Calculated properties

[LDA] rock-salt GaN co-doped with 33.3 at.% Ca and 16.7 at.% Ta (cation basis), zero external stress, random alloy modelled by one Ga₂₄Ca₁₆Ta₈N₄₈ SQS (remark: the same calculation in r2SCAN+rVV10 missed its lab check): energy difference from the wurtzite phase, E − E_wurtzite = 76.2 meV per formula unit
[r2SCAN+rVV10] Zn-doped zincblende AlN (12.5% cation substitution) with charge-compensating vacancies on 4.17% of the N sites, zero external stress, random alloy modelled by one Al₄₂Zn₆N₄₆ SQS (remark: not checked against measurements): energy difference from the wurtzite phase, E − E_wurtzite = 71.7 meV per formula unit
[HSE06 on r2SCAN+rVV10 geometries] O-doped rock-salt (Fm3̄m) AlN with 6.25% O on the anion sublattice and 2.08% charge-compensating vacancies on the cation sublattice, fully relaxed Al₄₇N₄₅O₃ supercell (remark: the same calculation in r2SCAN+rVV10 missed its lab check): energy difference from the wurtzite phase, E − E_wurtzite = 283.3 meV per formula unit
[r2SCAN] (Mg, Nb) co-doped layered hexagonal GaN with 25% Mg and 12.5% Nb on the cation sites, layers held flat, zero external stress, random alloy modelled by one Ga₃₀Mg₁₂Nb₆N₄₈ SQS (remark: not checked against measurements): energy difference from the wurtzite phase, E − E_wurtzite = 218.0 meV per formula unit